Simulation summary

## Zn<sub>2</sub>MgTe<sub>3</sub> (space group No. 9), (0 1 0) facet, film 13.2 angstroms in thickness
r²SCAN results
surface energy σ: 0.35 J m⁻²

## Cd2STe (space group Pmn21), (100) surface, 10.9 Å film
PET-OMAD-S+D3(BJ) (machine-learned potential) results
surface energy σ: 0.52 J m⁻²

## Ti<sub>2</sub>HfN<sub>2</sub> (space group No. 71), (0 1 0) facet, film 4.1 angstroms in thickness
HSE06 results
remark: doubtful: it includes the strain energy of another functional's geometry
surface energy σ: 2.03 J m⁻²

## Bi<sub>3</sub>Au<sub>3</sub>Ba (space group No. 176), (0001) facet, film 9.6 angstroms in thickness
WC results
remark: doubtful: it includes the strain energy of another functional's geometry
surface energy σ: 0.74 J m⁻²

## ZnLa<sub>2</sub>Si (space group No. 11), (0 1 0) facet, film 6.2 angstroms in thickness
HSE06 results
remark: doubtful: it includes the strain energy of another functional's geometry
surface energy σ: 0.98 J m⁻²

## ZrSc<sub>2</sub>N<sub>3</sub> (space group No. 164), (10-10) facet, film 5.5 angstroms in thickness
PBEsol results
surface energy σ: 2.93 J m⁻²

## Co<sub>3</sub>Si (space group No. 140), (1 0 1) facet, film 8.0 angstroms in thickness
HSE06 results
remark: doubtful: it includes the strain energy of another functional's geometry
surface energy σ: 1.37 J m⁻²

## NbHf<sub>3</sub>VC<sub>5</sub> (space group No. 44), (0 1 0) facet, film 6.7 angstroms in thickness
PET-MAD-S 1.6 (machine-learned potential) results
surface energy σ: 1.79 J m⁻²

## PtTiSr<sub>2</sub>O<sub>6</sub> (space group No. 87), (1 0 0) facet, film 11.0 angstroms in thickness
PBEsol results
surface energy σ: 1.32 J m⁻²

## RuIr (space group I41/amd), (110) surface, 9.4 Å film
LDA results
remark: doubtful: it includes the strain energy of another functional's geometry
surface energy σ: 3.85 J m⁻²

## Zn<sub>2</sub>Ca<sub>2</sub>Sr (space group No. 139), (1 0 0) facet, film 9.8 angstroms in thickness
PET-OMAD-S (machine-learned potential) results
surface energy σ: 0.41 J m⁻²

## UGeTe (space group No. 139), (1 0 0) facet, film 6.1 angstroms in thickness
PBEsol results
surface energy σ: 1.28 J m⁻²

## GaZnAg<sub>3</sub>Mg (space group No. 11), (1 0 0) facet, film 7.4 angstroms in thickness
PBEsol results
surface energy σ: 1.03 J m⁻²

## Ag<sub>2</sub>MgSiS<sub>4</sub> (space group No. 121), (1 0 0) facet, film 8.2 angstroms in thickness
r²SCAN results
surface energy σ: 0.95 J m⁻²

## Ni3Fe (space group P63/mmc), (0001) surface, 6.0 Å film
HSE06 results
remark: doubtful: it includes the strain energy of another functional's geometry
surface energy σ: 1.77 J m⁻²

## Al<sub>2</sub>GaAs<sub>3</sub> (space group No. 31), (1 0 0) facet, film 4.0 angstroms in thickness
PET-OMAD-S (machine-learned potential) results
surface energy σ: 0.64 J m⁻²

## ZnHgCdTe<sub>3</sub> (space group No. 156), (11-20) facet, film 6.7 angstroms in thickness
r²SCAN results
surface energy σ: 0.23 J m⁻²

## BaPt2Al2 (space group I4/mmm), (101) surface, 8.0 Å film
WC results
remark: doubtful: it includes the strain energy of another functional's geometry
surface energy σ: 1.23 J m⁻²

## In2PAs (space group Cm), (010) surface, 4.2 Å film
HSE12 results
remark: doubtful: it includes the strain energy of another functional's geometry
surface energy σ: 0.50 J m⁻²

## AgPd (space group No. 187), (11-20) facet, film 4.2 angstroms in thickness
optB88-vdW results
remark: doubtful: it includes the strain energy of another functional's geometry
surface energy σ: 1.47 J m⁻²

## Cd<sub>2</sub>SrGe<sub>2</sub> (space group No. 139), (1 0 0) facet, film 4.5 angstroms in thickness
PBEsol results
surface energy σ: 0.75 J m⁻²

## MoRuNi (space group P21/m), (010) surface, 4.2 Å film
PBEsol results
surface energy σ: 2.67 J m⁻²

## SnPbMgS<sub>3</sub> (space group No. 156), (11-20) facet, film 7.9 angstroms in thickness
PET-OMat-S (machine-learned potential) results
surface energy σ: 0.20 J m⁻²

## Mg4IrPtAl2 (space group P-6m2), (11-20) surface, 6.5 Å film
PET-OMat-S (machine-learned potential) results
surface energy σ: 1.18 J m⁻²